CH3CHNCH3/Ni2Al3(10-11) (Al-terminated) was studied in RPBE//rev-vdW-DF2 (remark: the same calculation in rev-vdW-DF2 missed its lab check), where its adsorption energy E_ads (negative = bound) equals -1.36 eV and its E_f [CH4(g)/NH3(g)/H2(g) reference] equals 2.45 eV.

Within binary-encounter-Bethe (BEB) theory on Hartree-Fock orbitals with an ωB97M-V threshold, gaseous InCl3(thf) (name: trichloro(tetrahydrofuran)indium) (remark: this method missed its lab check) is found to have a peak electron-impact TICS of 23.3 Å².

Within HSE06 on r2SCAN geometries, an In atom (bonded to 5 O; 3.58 Å from the defect) at an O vacancy with one H 3.3 Å away (charge -1; as H on metal; the missing O was bonded to 2 Ga and 1 Zn; the metals nearest to the vacant site are Ga at 1.6 Å, In at 2.0 Å, Ga at 2.2 Å, Zn at 3.3 Å and In at 3.7 Å) in amorphous InGaZnO_x (In/Ga/Zn molar ratio 10/1/1) (remark: such values missed their lab check, which had only other elements; a learned potential made the glass; it may ionize in a larger cell; metals trap two of the electrons, and in HSE06 such forms are almost never as stable as charge +1; includes a lasting rearrangement of the glass) is found to have a ¹¹⁵In quadrupolar coupling constant C_Q of 95 MHz.

Within LDA, (Ga, P):Hf0.5Zr0.5O2, antipolar orthorhombic Pbca, Ga/(all cations) = 3.12%, P/(all cations) = 3.12% (relaxed lattice parameters and positions (zero stress), one Hf15Zr15GaPO64 SQS, no configurational averaging) (remark: not checked against measurements) is found to have a shortest pseudocubic lattice parameter of 4.966 Å, a length of the middle pseudocubic axis of 5.024 Å and a pseudocubic long-axis length of 5.190 Å.

Within HSE06 on r2SCAN+rVV10 geometries, antipolar o-HfO2 (Pbca) with Ti substituted at 12.5% of the cation sites (in-plane cell vectors of the polar phase's (001) plane scaled by 0% biaxial strain, own orientation of lowest energy, one special quasi-random Hf28Ti4O64 cell) (remark: not checked against measurements) is found to have a HOMO energy relative to the polar Pca2_1 film, anion-aligned of -0.10 eV and a conduction band edge relative to that of the polar Pca21 film, with levels aligned at the anions of -0.11 eV.

Within PBEsol on HSE06 geometries, germanium replacing lanthanum (Ge_{La}) in A-type lanthanum(III) oxide (charge -2, spin 1/2, about C1 symmetry, nucleus: O with 5 La at 2.39 to 2.81 Å, 3.43 Å from the atom with the most spin) (remark: this charge is never the stable one) is found to have an isotropic ¹⁷O hyperfine constant A_iso of -7.54 MHz, an axial component of the ¹⁷O hyperfine tensor, (A∥ − A_iso)/2 of -2.41 MHz, a C_Q(¹⁷O) of 1.42 MHz and a local spin population from Voronoi analysis of 0.024 electrons.

Within rev-vdW-DF2, Zn(C2H5)2 on Zn-precovered Ru(0001) (15.7 Zn/nm²) (supercell area of 1.02 nm²) is found to have a shortest Zn-Zn bond length at the adsorbate/surface interface of 2.67 Å, an adsorbate Zn–C bond length of 2.01 Å and a d(C–C) in the adsorbate of 1.53 Å.

The band of the wag of NH2 bonded to Hf and Si (mixed with the twist of NH2 bonded to Hf and Si; antisymmetric Si-N stretch of N bonded to Hf and two Si; the 2nd highest in wavenumber of 4 such; one mode per cell) at the reacting site after the step N-H* + HfI4 → N-HfI3* + HI on β-phase Si3N4 (0001) surface with areal densities of 6.0 NH2/nm² and 6.0 NH/nm² (1.5 nm² surface cell) was studied in PBEsol (remark: such values missed their lab check in r2SCAN+rVV10; the product may have lower forms), where its harmonic normal-mode frequency equals 1000 cm^-1.

Within rev-vdW-DF2, decomposition of surface-bound SiH2OC(CH3)(CHC(CH3)(O)) to adsorbed acetylacetonate and adsorbed SiH2 on platinum (111) (acac: acetylacetonate) (remark: not checked against measurements) is found to have a ΔE_rxn (species adsorbed separately) of 0.49 eV.

A Cl atom (in Cl3Si; bonded to Si; one of 3 alike) of reacted SiCl4 (split into Cl3Si (on O) and Cl (with no bond to the surface)) on amorphous Ta2O5 bearing 4.7 OH groups per square nanometer (adsorption density 0.79 nm⁻²) was studied in HSE06 ΔSCF on r2SCAN+rVV10 geometries (remark: not checked against measurements; one small patch, and a learned potential made the glass; the surface is metastable, as it has a lower form; other products may be lower), where its E_B(Cl 2p3/2) − E_B(Cl 2p3/2, Cl bonded to Si in SiCl4 gas) equals -2.44 eV.

Within HSE06, potassium replacing lead (K_{Pb}) in orthorhombic perovskite lead zirconium oxide (Pbam) (4h lattice site, first shell of 8 O atoms, mean neighbour separation 2.73 Å) is found to have a nearest-neighbour distance d_NN of K (neighbour: O), charge +3 of 2.66 Å, a potassium displacement from the lattice site in the +3 charge state of 0.36 Å, a nearest-neighbour distance d_NN of K (neighbour: O), charge -1 of 2.69 Å and a potassium displacement from the lattice site in the -1 charge state of 0.29 Å.

Within LAK ΔSCF on r2SCAN geometries, an O atom (bonded to 3 Ti at 2.06 to 2.54 Å and 2 Hf at 2.17 to 2.27 Å; 2.6 Å from the defect's centre; 1.5 Å outside the electrode's outer plane that the polarization points away from) at interstitial H (1.8 Å into the orthorhombic Hf0.5Zr0.5O2 from the electrode's outer plane that the polarization points away from) in a stack of orthorhombic Hf0.5Zr0.5O2 slab between the (111) surfaces of two TiN electrodes (remark: atoms' shifts narrowly missed their lab check; one small model of the interface; the stack's own moments are left out; the oxide's binding energies are probably too high) is found to have a Fermi-level-referenced O 1s binding energy (calibrated with one measured line) of 531.13 eV.

an added carbon atom in amorphous Ru80P20 (mean across simulation cells, at the energetically most favorable site) was studied in r²SCAN (remark: a learned potential made the glass), where its distance from C to the nearest host atom equals 2.00 Å and its CN of C equals 6.

Interstitial molybdenum diffusion in 3C-gallium monophosphide (path: the lowest for long-range travel, charge 0) was studied in HSE06 (remark: a change of spin could lower the barrier; not checked against measurements), where its lowest principal value of the migration dipole tensor, P_saddle − ⟨P_ground⟩ with the ground state averaged over its orientations (positive when it dilates the lattice) equals 3.8 eV, its intermediate principal value of the saddle-point elastic dipole tensor relative to the orientation-averaged ground state (positive = expansive) equals 12.0 eV and its maximum eigenvalue of the elastic dipole difference P_saddle − ⟨P_gs⟩, with ⟨ ⟩ the average over orientations (positive = expansive) equals 13.0 eV.

the dissociation of adsorbed HCOOH to adsorbed COOH and H on Mo(321) with 1.8 preadsorbed acetylacetonate ligands per nm² (1.67 nm² cell, acac: acetylacetonate) was studied in harmonic transition-state theory on rev-vdW-DF2 (remark: this method missed its lab check on clean surfaces' barriers; the layer has a lower arrangement that the search missed; any barrier to entering the layer is left out), where its log₁₀ of the reaction probability per gas-surface collision at 300 °C, without blocking by the layer equals 0.0.

Within HSE06+D3(BJ), substitutional S on the O site near the interface of amorphous HfO2 on monolayer MoS2 (d = 1.4 Å from interface 2 into a-HfO2, local coordination 3 × Hf) (remark: one site in one model; includes a wider rearrangement of the stack; this method missed its lab check) is found to have a +2/0 transition energy above the valence-band top of single-layer MoS2 of 1.74 eV, a trap depth ε(+2/0) below the monolayer MoS2 CBM of 0.38 eV, an ε(+2/0) − E_VBM, a-HfO2 of 2.64 eV and a CTL (+2/0) depth below the a-HfO2 CBM of 2.91 eV.